| crystal | case | theory | remark | result |
|---|---|---|---|---|
| rock salt PbSe | erbium-for-lead substitution | hybrid DFT (HSE06) | a further charge may be stable; this method missed its lab check | highest stable charge 1 e; lowest stable charge 0.00 e |
| 3C-silicon carbide | point defect Na_{C}, charge +2, 1 unpaired electron, Na relaxed off the site, no free-carrier scattering | HSE06 (partly with r²SCAN force constants) + T-matrix and Boltzmann transport | the same calculation in r2SCAN missed its lab check on dopants that give free carriers; the defect's scattering is probably a little low; leaves out scattering by the defect's spin or reorientation; from a small supercell, whose images affect the defect strongly; rough, as an atom is too loosely held to be harmonic | lattice thermal conductivity at 300 K (1e17 defects/cm³) 538 W/(m K); lattice thermal conductivity at 300 K (1e18 defects/cm³) 517 W/(m K); lattice thermal conductivity at 300 K (1e19 defects/cm³) 404 W/(m K); lattice thermal conductivity at 300 K (1e20 defects/cm³) 183 W/(m K) |
| HF/H3PO4 cleavage of the Si-O bond in Si(OH)F2-OH in water | 3 further explicit waters, etchant at 1 mol/L, its parts already together, associative path | LC-ωPBE-D3(BJ)/SMD//B3LYP-D4 | this method missed its lab check; the change with temperature is unreliable | log10 of the Eyring rate per bond in s⁻¹ (80 °C, 1 mol/L of preassociated etchant) 5.9; log10 of the Eyring rate per bond in s⁻¹ (160 °C, 1 mol/L of preassociated etchant) 5.3 |
| the gas-phase abstraction Ru(cod)(CO)3 + CH3 → Ru(cyclo[CH2CH2CHCHCH2CHCHCH])(CO)3 + CH4 | cod: 1,5-cyclooctadiene | ωB97M-V//ωB97X-D3(BJ) | this method missed its lab check on transition metals' reaction enthalpies | reaction enthalpy at 298 K -86.0 kJ/mol; Gibbs energy of reaction at 100 °C and 1 bar -85.8 kJ/mol; Gibbs energy of reaction at 200 °C and 1 bar -85.5 kJ/mol; Gibbs energy of reaction at 300 °C and 1 bar -85.1 kJ/mol; Gibbs energy of reaction at 400 °C and 1 bar -84.6 kJ/mol |
| bare β-Ga2O3 (010) surface | Cl atom (bonded to 2 Ga of the surface; one of 2 alike) of reacted SiCl4 (split into Cl2Si (on O) and 2 × Cl (on Ga)), coverage 0.73 per nm² | HSE06 ΔSCF on r²SCAN+rVV10 geometries | not checked against measurements; the surface is metastable, as it has a lower form; other products may be lower | core-level Cl 2p3/2 binding-energy shift (relative to Cl bonded to Si in gaseous SiCl4) -1.29 eV |
| the reaction Si2Cl6* → 2 SiCl3* on Si-terminated CoSi2(111) precovered with 3.4 (Cp) per nm² | 1.49 nm² cell | RPBE//rev-vdW-DF2 | the layer rearranges into a higher form than its reference, and a lower one may exist; the search may have missed a lower arrangement of the layer; the barrier may be too low, as DFT didn't follow the whole path; DFT didn't follow the whole path; the reactant is unbound in this method, so this means little | activation barrier from the adsorbed reactant 4.84 eV |
| AlN in the flat-layer P6_3/mmc-type hexagonal structure (planarity imposed), with In on 12.5% and Gd on 12.5% of cation sites | stress-free, one quasi-random Al36In6Gd6N48 cell | DFT (PBEsol) | not checked against measurements | energy relative to the wurtzite phase 233.4 meV per formula unit |
| a shorted capacitor of polar (Pca21) Hf0.5Zr0.5O2 (001) between O-ended RuO2(100) electrodes | 8 cation planes thick, ordered alloy, rutile RuO2 strained to fit the film, abrupt single-domain model, polarization counted from cubic fluorite, with 1 O removed for each outermost cation at its top interface, polarized toward the top interface | TASK on r²SCAN+rVV10 geometries | not checked against measurements; an electrode reconstructed; sensitive to spin in the reference capacitor; the reference film became distorted at an interface | shift of the top interface's electron barrier from the stoichiometric interface's 0.21 eV |
| GaAs(110):OH,H (one OH per top Ga, one H per top As) | etch step *Ga + *OH + HF(g) + NH3(g) → *Ga-F + H2O(g) + NH3(g) (HF turning OH into H2O, with NH3 as the proton's relay), 1.35 nm² cell | ωB97M-V//r²SCAN+rVV10 | not checked against measurements; the surface is metastable, as it has a lower form | co-adsorption energy of both molecules before reaction (negative if bound) -1.18 eV; reaction energy (from the separated reactants to the separated products) -0.38 eV; reaction energy (from the separated reactants to the adsorbed products, before desorption) -1.51 eV; desorption energy of both gaseous products 1.14 eV |
| (101) surface of α-cristobalite SiO2 with 4.9 Q³ silanols/nm² | band of the bend of OH bonded to Si (mixed with the Si-O stretch of OH bonded to Si; motion of the slab's own bonds; the higher in wavenumber of 2 such; 2 modes per cell) at the reacting site after the step O-SiMe3* + MoO2Cl2 → O-MoO2Cl* + SiMe3Cl (earlier: SiMe3(NMe2) binds at O-H and loses NMe2 as HNMe2), 1.6 nm² cell | DFT (PBEsol) | such values missed their lab check in r2SCAN+rVV10; the product may have lower forms | harmonic wavenumber (intensity-weighted mean) 967 cm-1 |
| amorphous In-Ga-Zn oxide (In:Ga:Zn = 2:1:1) | O atom (bonded to 2 In and 1 Zn; 2.79 Å from the defect) at an O vacancy holding one H (charge -1; as H on metal; the missing O was bonded to 1 In, 1 Ga and 1 Zn; nearest metals Ga at 1.5 Å, In at 1.9 Å, Zn at 2.4 Å, Ga at 3.4 Å and Ga at 3.6 Å) | DFT (r2SCAN) | such values missed their lab check; a learned potential made the glass; it may ionize in a larger cell; metals trap two of the electrons, and in HSE06 such forms are almost never as stable as charge +1 | quadrupole coupling C_Q of ¹⁷O -3.94 MHz; field-gradient asymmetry η 0.75 |
| reaction 1/8 [Al(N(CH3)2)3]2(g) + Cu(P(CH3)3)Cp(g) + 1/4 H2(g) → Cu(s) + 1/4 Al(N(CH3)2)2Cp(g) + 3/4 CpH(g) + P(CH3)3(g) + 1/4 CH3NCH2(g) | - | optB88-vdW//rev-vdW-DF2 | this method missed its lab check, putting depositions too far uphill | electronic reaction energy 0.21 eV; reaction free energy with each gas at 1 bar (200 °C) -0.46 eV; reaction free energy with each gas at 1 bar (300 °C) -0.58 eV; reaction free energy with each gas at 1 bar (400 °C) -0.71 eV |